Nb3TaN5 in Cm, monoclinic; MS1 (remark: doubtful: it includes the strain energy of another functional's geometry); mixing enthalpy with respect to I4/m Ta4N5 and I4/m Nb4N5 -7.286 meV atom⁻¹